[HSE06 hybrid DFT] YHf5In8 [P4/mbm], far pair: near-Fermi-level density of states (DOS, window half-width ≈ 0.4 eV) = 0.506 states/eV per atom